Calculated properties

[PBEsol at r2SCAN's lattice] Si, C substitutional complexed with an In substitutional, defect charge -1, point group C3v: C–Si separation averaged over 3 neighbours of the defect's carbon atom (64-site supercell, single-k-point sampling) = 1.951 Å
[HSE06 at r2SCAN's lattice] Si2N2O (Cmc2_1), C-on-N substitution complexed with an O-on-N antisite, C1-symmetric defect with net charge +1: mean C–Si distance (defect C to 3 Si neighbours) = 1.805 Å, mean O–Si distance (defect O to 3 Si neighbours) = 1.780 Å